Computed values

r2SCAN gives Fe3Se2S [Pmmn] a theoretical bandgap of 0.71 eV. derived from r2SCAN and from the RPA on formation and cohesion (on r2SCAN's orbitals) gives defect chalcopyrite zinc aluminum selenide a discrepancy in energy of formation between the random-phase approximation and the exchange-correlation functional of 0.07 eV/atom. r2SCAN predicts that the (221) surface of Mn3AlB [Pm-3m] has a work function of 4.34 eV. r2SCAN+U+rVV10 gives WFeO3F3 [R3] a shear modulus of elasticity of 50 GPa and a Young's modulus of 104 GPa.